Calculated properties

reaction MoCp(CO)2(NO)* → MoCp(CO)(NO)* + CO* on Mo(110)
functional: r2SCAN+rVV10//rev-vdW-DF2
remark: the same calculation in rev-vdW-DF2 missed its lab check; it probably has a faster way to split
activation barrier from the adsorbed reactant: 0.54 eV
energy of the transition state relative to the gas-phase reactant: -6.23 eV

the reaction CH3NC(CH3)NCH2* → CH3NC(CH3)NCH* + H* on Ru(10-11)
functional: RPBE//rev-vdW-DF2
activation barrier from the adsorbed reactant: 0.25 eV
energy of the transition state relative to the gas-phase reactant: -1.85 eV

reaction Ir(cod)* → Ir(cyclo[CCH2CH2CHCHCH2CH2CH])* + H* on Ir(111), cod: 1,5-cyclooctadiene
functional: optB88-vdW//rev-vdW-DF2
remark: the same calculation in rev-vdW-DF2 missed its lab check
activation barrier from the adsorbed reactant: 0.84 eV

the reaction Si2H6* → 2 SiH3* on Si-terminated tetragonal MoSi2(112)
functional: rev-vdW-DF2
remark: this method missed its lab check; DFT didn't follow the whole path
activation barrier from the adsorbed reactant: 0.57 eV
energy of the transition state relative to the gas-phase reactant: 0.18 eV

cleavage of iodine from surface-bound TiI4, with TiI3 and I both staying adsorbed, on C54-TiSi2(111) terminated by silicon
functional: RPBE//rev-vdW-DF2
remark: the saddle has no imaginary mode on a rigid slab; the saddle is mainly another motion than the bond's breaking; the reactant is unbound in this method, so this means little
activation barrier from the adsorbed reactant: 0.08 eV

splitting of chemisorbed NH3 into adsorbed NH2 and a hydrogen adatom on Al-terminated Al3Ti(110)
functional: r2SCAN+rVV10//rev-vdW-DF2
remark: the same calculation in rev-vdW-DF2 missed its lab check
activation barrier from the adsorbed reactant: 1.28 eV
energy of the transition state relative to the gas-phase reactant: 0.36 eV

CH3NC(CH3)NCH2(ads) → CH3NC(CH3)NCH(ads) + H(ads) on the Rh(111) surface
functional: RPBE//rev-vdW-DF2
activation barrier from the adsorbed reactant: 0.69 eV
energy of the transition state relative to the gas-phase reactant: -0.68 eV

the reaction WOCl4* → WCl4* + O* on W(110)
functional: RPBE//rev-vdW-DF2
remark: it probably has a faster way to split
activation barrier from the adsorbed reactant: 0.09 eV
energy of the transition state relative to the gas-phase reactant: -2.61 eV